Simulation summary

1. an O vacancy with added S near the interface of amorphous HfO2 on amorphous InGa3Zn2O8, 0.2 Å into the amorphous HfO2 from interface 1: hybrid DFT (HSE06) (remark: one site in one model; includes a wider rearrangement of the stack; a lower structure may be missing; not checked against measurements) detachment energy of sulfur as a free atom, with the charge state staying at +2 1.95 eV, dissociation energy for release of a free S atom, EF = E_VBM of a-InGa3Zn2O8 7.54 eV, energy released on binding a free S atom, with the Fermi level at mid-gap of amorphous InGa3Zn2O8 4.68 eV, dissociation energy for release of a free S atom, EF = E_CBM of a-InGa3Zn2O8 2.30 eV